Calculated properties

Within BEEF-vdW, Zn3CdHgSeTe4 [Pm] (remark: doubtful: it includes the strain energy of another functional's geometry) is found to have a mixing energy relative to Cd4HgSeTe4 and Zn4HgSeTe4 in the R3m structure of 12.71 meV/atom.

monoclinic ordered Zn0.3Cd0.5Hg0.2Se0.2Te0.8 [Pm] was studied in BEEF-vdW (remark: doubtful: it includes the strain energy of another functional's geometry), where its mixing energy relative to Cd4HgSeTe4 and Zn4HgSeTe4 in the R3m structure equals 10.73 meV/atom.